Compound, Symmetry, System, Method, Result
Zr2TiO6, Immm, -, DFT-PBE, lattice constant a 3.577 angstrom; unit cell dimension b 5.028 angstrom; unit cell dimension c 10.60 angstrom; mass per unit volume 5.685 g/cm³; mean NN distance 2.137 angstrom
Li2AsCl, P-6m2, at 4 GPa, DFT-PBEsol, lattice constant a 3.661 angstrom; unit cell dimension c 11.29 angstrom; mass per unit volume 3.148 g/cm³; mean NN distance 2.449 angstrom; minimum distance from As to its nearest neighbors 2.274 angstrom; longest As–neighbour distance in the first coordination sphere 2.655 angstrom